Calculated properties

formula	symmetry	case	functional	V/N [Å^3/atom]
Ga3BP4	R3m	-1% uniaxial strain along [0001]	PET-MAD-S 1.6 (machine-learned potential)	18